Simulation summary

compound, space group, case, theory, remark, result, measured
Ho9Fe5Si8, Immm, -, GGA-PBE, -, volume per atom 19 Å³ per atom, -
BiInTa2Se8, P2, -, PBE+D3(BJ), -, distance from bismuth to the closest atom in its first coordination shell 2.837 angstrom; maximum distance from Bi to its first-shell neighbors 2.934 angstrom, -
15R-ZnS, R3m, -, revTPSS, doubtful: it includes the strain energy of another functional's geometry, formation energy -0.7 eV per atom, ZnS (phase not stated): formation enthalpy -206 kJ/mol (298 K)
rutile SnO2, P42/mnm, +1% biaxial strain in the (001) plane, GGA-PBEsol, -, E_strained − E_unstrained 1.896 meV/atom; average in-plane stress (σxx + σyy)/2 (tensile > 0) 2.782 GPa, -
Pd4SiGe, P-6m2, -, GGA-PBE, doubtful: it includes the strain energy of another functional's geometry, formation energy -0.4 eV per atom, -
Rb2WO4, C2/m, +2.25% biaxial strain in the (001) plane, GGA-PBEsol, -, computed minimum direct band gap 4.641 eV, -
rock-salt ScN, Fm-3m, "+3% biaxial strain in the (001) plane, other dimensions held", TPSS, -, E_strained − E_unstrained 28.04 meV/atom; average in-plane stress (σxx + σyy)/2 (tensile > 0) 12.83 GPa, -
TaWRh6, P4/mmm, -, GGA-PBE, -, formation energy -0.4 eV per atom, -
HfTa3N4, P4/mmm, on the lattice of HfZr3N4, GGA-PBE, -, total DOS at the Fermi energy 0.455 states/eV per atom, -
TiSi3C4, P3m1, -, GFN1-xTB (tight binding), without LO-TO splitting, highest-frequency Γ mode without LO–TO splitting 780 cm-1, -
SrMn3V4O12, Im-3, -, GGA-PBE, -, magnetization M 0.9 μB per atom, -
CaPt2Al9, P6/mmm, -1% biaxial strain in the (0001) plane, GGA-PBE, -, E_strained − E_unstrained 2.550 meV/atom; average in-plane stress (σxx + σyy)/2 (tensile > 0) -2.160 GPa, -